First-principles data

Compound  Symmetry  Case  Method  Remark  Result
VPd₃  I4/mmm, tetragonal  with the lattice vectors of MnPd₃  WC  -  net magnetic moment μ 0.2 μB per atom
akimotoite (MgSiO₃)  -  -  MACE-MPA-0 (machine-learned potential)  -  energy difference ΔE with respect to the P21/c phase 113.4 meV/atom
AlTaC₂  P3m1, trigonal  -  DFT (PBEsol)  -  cell volume per atom 12 Å³ per atom
ZrCl₄  P2/c, monoclinic  -  r2SCAN+rVV10  doubtful  average electron effective mass 3.23 mₑ
CrFeCl4  Cm  +2.4% biaxial strain in the (001) plane, other dimensions held  DFT-LDA  -  net magnetic moment μ 1.3 μB per atom
PrMnCu₁₀  Cmmm, orthorhombic  -  DFT (PBE)  -  formation energy 0.0 eV/atom
CoFe₂Ni  Cmmm, orthorhombic  -  DFT (PBE)  -  cell volume per atom 11 Å³ per atom
SrCaTiSnO₆  I4̄, tetragonal  -  DFT (PBEsol)  -  average electron effective mass 0.68 mₑ